PBEsol gives Si: the Si(001) surface with 1 As, 1 P, 1 Si and 2 H added, structure 3b510c an E − E_start of -2.00 eV.